WO₂Cl* → WO₂* + Cl* on the Si-terminated tetragonal WSi₂(112) surface was studied in RPBE//rev-vdW-DF2 (remark: this method puts whole depositions too far uphill; the surface itself rearranges), where its reaction energy for separately adsorbed reactants and products equals -0.17 eV.
gaseous Si(allyl)Me3 (name: (allyl)trimethylsilane) was studied in ωB97M-V without VV10//ωB97X-D3(BJ) (remark: not checked against measurements), where its mean electronic polarisability at zero frequency equals 15.3 Å³.